Simulation summary

GGA-PBEsol predicts that Sr₂GaNbN₄ (space group P4mm) has a V/N of 14.9 Å^3/atom.

MACE-MPA-0 (machine-learned potential) predicts that PbNbO₃ (space group Pm-3m) has a Hill shear modulus of 46.56 GPa, a VRH Young's modulus of 128.3 GPa, a C11 of 269.0 GPa, a C12 of 129.0 GPa, a C44 of 35.23 GPa and a ν_VRH of 0.378.